First-principles data

gaseous Se(NHMe)2, name: bis(methylamido)selenium | binary-encounter-Bethe (BEB) theory on G0W0 levels//ωB97X-D3(BJ) (remark: not checked against measurements) | total electron-impact ionization cross section at 10 eV: 0.431 Å² | total electron-impact ionization cross section at 12 eV: 1.38 Å² | total electron-impact ionization cross section at 15 eV: 3.05 Å² | total electron-impact ionization cross section at 20 eV: 6.48 Å² | total electron-impact ionization cross section at 30 eV: 11.3 Å² | total electron-impact ionization cross section at 50 eV: 15.1 Å²
hydrogen-occupied oxygen vacancy (one H) in a-In-Mg-Zn-O, metal atomic ratio In:Mg:Zn = 3:1:2, defect charge -1, H bridging Zn and Mg at 1.62 and 2.10 Å respectively, H to nearest O 2.53 Å | DFT (r2SCAN) (remark: a learned potential made the glass; this method's wavenumbers just missed their lab check) | highest harmonic wavenumber of H: 1599 cm-1 | Bader charge of H: -0.53 e
alpha-cristobalite SiO₂ (101) surface carrying 4.9 × 10¹⁴ single silanols/cm², band of the rock of CH3 bonded to C (mixed with the twist of CH2 bonded to C and Mo; the higher in wavenumber of 2 such; one mode per cell) at the reacting site after the step O-MoCl4* + AlEt3 → O-MoEtCl3* + AlEt2Cl (earlier: MoCl5 binds at O-H and loses Cl as HCl), 1.6 nm² per periodic cell | r²SCAN+rVV10 (remark: the product may have lower forms) | share of the named motion in the band: 50 %
hydrogen interstitial (H_i) in a-In-Al-Zn-O with In:Al:Zn = 3:1:2 | HSE06 (relaxed in HSE06) (remark: a learned potential made the glass; not checked against measurements; leaves out levels buried in the valence band; some of its traps are shallow in r2SCAN, and may ionise in a larger cell) | standard deviation over sites of the filled Kohn-Sham defect level (charge -1, as a hydroxyl beside two trapped electrons): 0.34 eV